First-principles data

| Crystal | Symmetry | System | Method | Remark | Result |
|---|---|---|---|---|---|
| bond-breaking step (CH3)3CNH2* → CH3C(CH2)(CH3)NH2* + H* on oxygen-precovered ruthenium (0001), 9.8 O nm⁻² | - | slab cell with a surface area of 1.02 nm² | harmonic transition-state theory on rev-vdW-DF2 | this method missed its lab check on clean surfaces' barriers; may be too fast, as any rise to the separated fragments isn't counted | log10 of the forward rate constant in s⁻¹ (200 °C) 5.3; log10 of the forward rate constant in s⁻¹ (300 °C) 6.5; log10 of the forward rate constant in s⁻¹ (400 °C) 7.4 |
| polar orthorhombic (Pca21) HfO2 with La on 6.25% of the cation sites and Ta on 6.25% of the cation sites | - | (001) film at 0% biaxial strain, one quasi-random Hf28La2Ta2O64 cell, lowest unconstrained path found for polarization reversal in 32 formula units | r²SCAN+rVV10 | - | volume per cation site (at the transition state) 33.72 Å³; computed band gap (at the transition state) 4.20 eV |
| pristine surface of amorphous Al2O3 | - | Cl atom (bonded to Al, and to Al of the surface; Cl-Al 2.61 Å, Cl-surface Al 2.18 Å) of intact adsorbed AlCl3, θ = 0.90 nm⁻² | PBEsol ΔSCF on r²SCAN+rVV10 geometries | not checked against measurements; one small patch, and a learned potential made the glass; partly dissociated, with a bond stretched by over 18%; a bond of the surface opens | core-level Cl 2p3/2 binding-energy shift (relative to Cl bonded to Al in gaseous AlCl3) -0.97 eV |
| gaseous toluene | - | - | G0W0@ωB97X-D3(BJ)//ωB97X-D3(BJ) | - | binding energy of occupied level 1 (counted from the highest, with levels of like energy grouped) 8.9 eV; binding energy of occupied level 2 (counted from the highest, with levels of like energy grouped) 9.2 eV; binding energy of occupied level 3 (counted from the highest, with levels of like energy grouped) 12.1 eV; binding energy of occupied level 4 (counted from the highest, with levels of like energy grouped) 12.3 eV; binding energy of occupied level 5 (counted from the highest, with levels of like energy grouped) 13.6 eV; binding energy of occupied level 6 (counted from the highest, with levels of like energy grouped) 14.0 eV |
| hydroxylated wurtzite ZnO(0001), with 5.6 bridging OH per nm² | - | etch step *Zn + *OH + HF(g) + HF(g) → *Zn-F + HF(g) + H2O(g) (HF turning OH into H2O, with a second HF as the proton's relay), 1.08 nm² cell | HSE06-D3(BJ)//r²SCAN+rVV10 | not checked against measurements; the polar slab has an unscreened field; the product is barely a minimum | reaction energy (from the separated reactants to the adsorbed products, before desorption) -2.42 eV; desorption energy of both gaseous products 2.00 eV |
| clean (110) surface of molybdenum | - | C atom (bonded to O and Cr, and to 3 Mo of the surface; one of 3 alike) of intact adsorbed Cr(CO)6, θ = 0.89 nm⁻² | r²SCAN on r²SCAN+rVV10 geometries | - | Bader charge of C (ground state) -0.17 e; Bader charge of C (with the core hole, counting its charge) -0.71 e; adsorbate's gain of Bader electrons with the core hole (which overstates the charge transfer) 1.06; range of the initial-state C 1s shifts over the like atoms (highest less lowest) 0.10 eV |
| gas-phase silylation reaction Ru(CH2CHCH2)2(cod) + Si2H6 ⟶ Ru(CH2CHCH2)(SiH3)(cod) + SiH3CH2CHCH2 | - | cod: 1,5-cyclooctadiene | PW6B95-D3(BJ)//ωB97X-D3(BJ) | not checked against measurements; part of the path wasn't followed, so the barrier may be higher; a far lower saddle may exist | activation enthalpy at 298 K (from separated reactants, singlet path) 108.0 kJ/mol |
| SiO2-covered Si(001) | - | Si atom (bonded to 3 Si at 2.35 to 2.45 Å; 0.0 Å from the defect's centre; 0.5 Å into the Si from the interface) at a Si dangling bond (backed by three Si) (charge -1; 0.5 Å into the Si from the interface) in a stack | PBEsol ΔSCF on HSE06 geometries | atoms' shifts narrowly missed their lab check; one small model of the interface; the frozen core made Si's shifts 12% too large in test molecules | core-level Si 2p binding-energy shift (relative to the mean line inside the Si without the defect) -1.23 eV; initial-state part of the Si 2p shift (relative to the mean line inside the Si without the defect) -1.17 eV; final-state (screening) part of the Si 2p shift (relative to the mean line inside the Si without the defect) -0.06 eV |
| near-interface Ga dangling bond backed by three N, SiO2 on the polar faces of GaN | - | 0.7 Å into the GaN from interface 1, the Ga face, (0001), of GaN against SiO2, total charge 0, reaction: among the atoms of Ga-H + H′2, a step that breaks Ga-O, Ga-H and H-H and forms Ga-H and H-H | HSE06 | one path at one site in one model; not checked against measurements | energy of the initial state relative to the neutral passivated site alone and H2 in the gas 0.06 eV |
| amorphous oxide with a metal composition of In:Ga:Zn = 1:4:1 | - | O atom (bonded to 1 In, 1 Ga and 1 Zn; 2.66 Å from the defect) at interstitial H (charge +1; as a hydroxyl; nearest metals Ga at 2.4 Å, In at 2.8 Å, Ga at 2.8 Å, Ga at 3.0 Å and In at 3.1 Å) | r²SCAN | not checked against measurements; a learned potential made the glass; without the cell's charged background, about 0.2 eV higher per unit of positive charge; with the core hole its sign may differ | initial-state O 1s binding-energy shift (relative to its element's mean in the defect-free film) -0.23 eV; initial-state O 1s binding-energy shift (relative to the same atom without the defect) 0.19 eV |
| amorphous oxide with a metal composition of In:Ga:Zn = 1:2:1 | - | O atom (bonded to 1 In, 1 Ga and 1 Zn; 2.90 Å from the defect) at an O vacancy holding one H (charge -1; as H on metal; the missing O was bonded to 1 In and 2 Ga; nearest metals Ga at 1.9 Å, In at 2.0 Å, Ga at 2.5 Å, Zn at 2.7 Å and In at 3.1 Å) | r²SCAN | not checked against measurements; a learned potential made the glass; metals trap two of the electrons, and in HSE06 such forms are almost never as stable as charge +1; includes a lasting rearrangement of the glass; without the cell's charged background, about 0.2 eV higher per unit of positive charge; with the core hole its sign may differ | initial-state O 1s binding-energy shift (relative to its element's mean in the defect-free film) -0.48 eV; initial-state O 1s binding-energy shift (relative to the same atom without the defect) -0.09 eV |
| cubic CTa | Fm-3m | - | PBEsol + non-self-consistent spin-orbit coupling on rescaled r²SCAN geometries | not checked against measurements | bulk ballistic conductance per area at 300 K (along [100]) 0.948 ×10¹⁵ S/m² |
| zinc-blende AsGa | - | beryllium at the gallium position paired with the arsenic vacancy, q = 0 | r²SCAN | such values missed their lab check; one k-point can split like atoms by about 0.3 eV | initial-state As 3d binding-energy shift from the perfect crystal (mean over 3 atoms 2.8 Å from the defect's centre) -0.23 eV; initial-state As 3d binding-energy shift from the perfect crystal (mean over 2 atoms 4.0 Å from the defect's centre) 0.04 eV; initial-state As 3d binding-energy shift from the perfect crystal (mean over 2 atoms 4.2 Å from the defect's centre) -0.08 eV; initial-state As 3d binding-energy shift from the perfect crystal (mean over 2 atoms 4.3 Å from the defect's centre) 0.19 eV |
| HfO4Zr | Pc | scandium at the hafnium position paired with yttrium at the zirconium position, polar orthorhombic phase, Hf and Zr in alternate (001) planes, charge -1, spin 1/2, about C1 symmetry, nucleus: O with 1 Hf at 2.04 Å, 1 Sc at 2.16 Å and 1 Zr at 2.16 Å, 2.73 Å from the atom with the most spin | r²SCAN on HSE06 geometries | this charge is never the stable one; in a test radical the isotropic part was over 25% off the all-electron value | isotropic ¹⁷O hyperfine coupling a -11.3 MHz; axial ¹⁷O hyperfine coupling b (A∥ = a + 2b) -10.6 MHz |
| hydroxylated monoclinic HfO2(-111), with 2.3 terminal OH and 2.3 bridging OH per nm² | - | N atom (in C8H21HfN2O; bonded to 2 C and Hf, and to Hf of the surface) of the adsorbed product of the step O-Hf(NEt2)3* + H2O → O-Hf(NEt2)2(OH)* + HNEt2 (earlier: Hf(NEt2)4 binds at O-H and loses NEt2 as HNEt2), coverage 0.76 per nm² | PBEsol ΔSCF on r²SCAN+rVV10 geometries | not checked against measurements; the product may have lower forms | core-level N 1s binding-energy shift (relative to N bonded to 2 C and Hf in gaseous Hf(NEt2)4) 0.42 eV |
| Cu_In with added H near the a-HfO2/a-In2O3 interface | - | depth in a-In2O3 = 3.2 Å, relative to interface 1 | HISS | one site in one model; shallow levels aren't counted; includes a wider rearrangement of the stack; a more oxidized form may be more stable; its depth differs with its charge | stable charge with the Fermi level at the VBM of amorphous In2O3 4 e; stable charge with the Fermi level at the CBM of amorphous In2O3 0.00 e |
| α-quartz SiO2 | P3221 | Ga on Si's site next to Ge on Si's site, charge +1, spin 1, about C1 symmetry, nucleus: O with 1 Ge at 1.83 Å and 1 Ga at 1.95 Å, with the most spin | HSE06 | - | net p spin on the atom (in its PAW sphere) 0.711 electrons |
| hydroxylated bixbyite In2O3(111), with 3.4 bridging OH per nm² | - | reaction O-H* + SiH2(NEt2)2 → O-SiH2(NEt2)* + HNEt2 (first ligand exchange), 1.78 nm² cell | RPBE//r²SCAN+rVV10 | r2SCAN+rVV10 missed its lab check on barriers; no saddle was found; the barrier from the intact adsorbed state is unknown | overall barrier (largest rise from any state to a later one, desorption included) 0.93 eV |
| Si4O5N2-covered Si(001) | - | Si atom (bonded to 4 Si at 2.34 to 2.37 Å; 2.6 Å from the defect's centre; 7.5 Å into the Si from the other interface) at interstitial H (charge -1; 7.9 Å into the Si from the interface) in a stack | r²SCAN ΔSCF on HSE06 geometries | atoms' shifts narrowly missed their lab check; one small model of the interface; the frozen core made Si's shifts 12% too large in test molecules | core-level Si 2p binding-energy shift (relative to the mean line inside the Si without the defect) -0.56 eV |
| amorphous ternary oxide containing indium and gallium in a mole ratio of 3 to 1 | - | 108 O atoms, defect-free, melt-quenched sample 6 | r²SCAN | such values missed their lab check; a learned potential made the glass | mean size of the quadrupole coupling C_Q of ¹⁷O (over all) 3.43 MHz; mean size of the quadrupole coupling C_Q of ¹⁷O (over the 50 bonded to 3 metals) 4.78 MHz; mean size of the quadrupole coupling C_Q of ¹⁷O (over the 57 bonded to 4 metals) 2.25 MHz |
| (111) face of bare rhodium | - | ordered monolayer of the amine C8H19N (R-NH2 → RNH2*, R = octyl), 1-molecule cell, 5.36 molecules/nm² | optB88-vdW on rev-vdW-DF2 geometries | not checked against measurements; noisy by about 0.05 eV | work function of the uncoated surface 5.46 eV |
| orthorhombic MoN | Pnma | vacancy-mediated osmium diffusion, Mo-site substitution plus Mo vacancy, b < c < a cell convention | RPBE on r²SCAN geometries | the same calculation in r2SCAN missed its lab check; the perfect host can distort, which makes this less sure | activation energy of diffusion at a fixed vacancy concentration 2.53 eV |
| a 2-atom Mg cluster on monolayer MoSe2 | - | lowest form found, unreacted with the surface | r²SCAN+rVV10 | this method missed its lab check | binding energy per atom against isolated adatoms (positive if bound) 0.20 eV; energy to detach one atom as an isolated adatom 0.39 eV; energy per atom relative to the bulk metal 1.19 eV; binding energy per atom against free atoms (positive if bound) 0.62 eV |
| rutile O2Sn | - | nickel at the tin position, charge -2, spin 1, about D2h symmetry, nucleus: Ni with 6 O at 2.08 to 2.09 Å, part of the defect and with the most spin | HSE06 | transition-metal guests' couplings missed their lab check; the orbital term is left out, and may be large | axial ⁶¹Ni hyperfine coupling b (A∥ = a + 2b) -3.80 MHz |
| amorphous Ga2O3 (a-Ga2O3) | - | H on metal at interstitial H (charge -1) | HSE06 on r²SCAN geometries | such values missed their lab check, which had only other elements; a learned potential made the glass; some sites aren't minima in HSE06; some sites include a lasting rearrangement of the glass; most sites probably have a lower form | size of the quadrupole coupling C_Q of ²H (mean over 33 sites) 0.077 MHz; size of the quadrupole coupling C_Q of ²H (lowest of 33 sites) 0.043 MHz; size of the quadrupole coupling C_Q of ²H (highest of 33 sites) 0.109 MHz; scatter (1σ) of the size of the quadrupole coupling C_Q of ²H (over 33 sites) 0.016 MHz; size of the quadrupole coupling C_Q of ²H (mean over the 17 sites where it's bonded to 1 Ga) 0.081 MHz; size of the quadrupole coupling C_Q of ²H (mean over the 16 sites where it's bonded to 2 Ga) 0.074 MHz |
| non-crystalline TiSi2O6 | - | one CO molecule, at one cell's bottleneck, in a ring of 2 Ti, 4 Si and 6 O atoms, centred 1.91 Å from the nearest atom of the undisturbed glass, closest contact O to O 2.55 Å | rev-vdW-DF2 on r²SCAN+rVV10 geometries | not checked against measurements; a learned potential made the glass; counted from a lower form of the glass | barrier to diffusion (highest point of the easiest path through the glass, relative to the lowest site) 1.29 eV |
| substitutional nitrogen (N_O) near the interface in an amorphous Al2O3-on-InGaZnO4 stack, both layers amorphous | - | site in the amorphous Al2O3 film, 1.4 Å off interface 2, CN = 3 (Al) | TASK | one site in one model; the same calculation in HSE06 missed its lab check | effective correlation energy U (charge 0) 1.72 eV |
| rutile GeO2 | P4_2/mnm | chromium at the germanium position, charge -1, spin 3/2, about D2h symmetry, nucleus: Cr with 6 O at 1.94 to 1.97 Å, part of the defect and with the most spin | HSE06 | not checked against measurements | quadrupole coupling eQVzz/h of ⁵³Cr 4.99 MHz; field-gradient asymmetry η 0.01 |
| (0001) surface of β-Si3N4 bearing 6.0 NH2 and 6.0 NH per square nanometer | - | band of the antisymmetric Si-N stretch of N bonded to Hf and two Si (one mode per cell) at the reacting site after the step N-HfCl3* + N2H4 → N-HfCl2(NHNH2)* + HCl (earlier: HfCl4 binds at N-H and loses Cl as HCl), 1.5 nm² per periodic cell | r²SCAN+rVV10 | such values missed their lab check in r2SCAN+rVV10; the product may have lower forms | harmonic wavenumber 1053 cm-1; harmonic wavenumber with D in place of H 1053 cm-1 |
| SiI2CH2CHCH2 on the mixed cobalt/silicon-terminated CoSi2 (110) surface | - | - | rev-vdW-DF2 | this method missed its lab check; some starts fell apart, so it may be short-lived | formation energy (against CH4(g), SiH4(g), HI(g) and H2(g)) -1.03 eV |
| stepped Ir(211) with an adsorbed layer of atomic O | - | 15.1 at./nm² of O | BEEF-vdW on rescaled rev-vdW-DF2 geometries | the same calculation in rev-vdW-DF2 missed its lab check on pure metals | mean adsorption energy per O atom (O taken from gaseous H2O minus H2, negative if exothermic) 1.15 eV |
| Pmc2₁ MgZnO2 with an Si-for-Mg substitution level of 3.12% (6.6×10²⁰ cm⁻³) | - | ordered alloy, periodic dopants in charge state q = 0, undoped lattice parameters from r2SCAN, w/o SOC | TASK on r²SCAN geometries | the same calculation in HSE06 missed its lab check; the Fermi level is uncertain | Fermi level above the valence band edge 4.636 eV; rise of the absorption edge 0.866 eV |